PtCu3 in I4/mmm was studied in GAM, where its density of electronic states g(E) within roughly 0.2 eV on either side of the Fermi level equals 0.275 states/eV per atom. Within BEEF-vdW, Fe3ZnAl4 in P4/mmm (remark: doubtful) is found to have a density of electronic states g(E) within roughly 0.4 eV on either side of the Fermi level of 0.877 states/eV per atom, a spin polarization near E_F of 6.85 % and a highest spin moment of any atom of 1.553 μB.